{"compound": "K2MnSe2", "space_group": "#72", "system": "(010) surface", "method": "r2SCAN", "ionisation energy [eV]": 3.59}
{"compound": "GeI2Cl", "space_group": "#12", "system": "(001) surface", "method": "r²SCAN+rVV10", "ionisation energy [eV]": 6.90}
{"compound": "PbY16Zn7S32", "space_group": "#215", "system": "(100) surface", "method": "r2SCAN", "ionisation energy [eV]": 5.62}
{"compound": "LiNbO3-type zinc metastannate", "space_group": "#161", "system": "(11-20) surface", "method": "r²SCAN+rVV10", "ionisation energy [eV]": 7.23}
{"compound": "Sr2Cu2HfSe5", "space_group": "#12", "system": "(10-1) surface", "method": "r²SCAN+rVV10", "ionisation energy [eV]": 4.82}
{"compound": "α-platinum dioxide", "space_group": "#164", "system": "(0001) surface", "method": "r²SCAN+rVV10", "ionisation energy [eV]": 7.22}
{"compound": "Ba3Sc4O9", "space_group": "R-3", "system": "(01-12) surface", "method": "r2SCAN", "ionisation energy [eV]": 4.29}
{"compound": "Na3GeTe3", "space_group": "#15", "system": "(010) surface", "method": "r²SCAN+rVV10", "ionisation energy [eV]": 4.14}
{"compound": "Ag2GeTe2Se", "space_group": "Cmc21", "system": "(100) surface", "method": "r²SCAN+rVV10", "ionisation energy [eV]": 5.14}
{"compound": "Y2ScGa3O9", "space_group": "P63cm", "system": "(11-20) surface", "method": "r2SCAN", "ionisation energy [eV]": 6.32}
{"compound": "Mg2MnNb2O8", "space_group": "#15", "system": "(100) surface", "method": "r2SCAN", "ionisation energy [eV]": 4.20}
{"compound": "orthorhombic perovskite yttrium scandate", "system": "(121) surface", "method": "r²SCAN+U+rVV10", "ionisation energy [eV]": 6.44}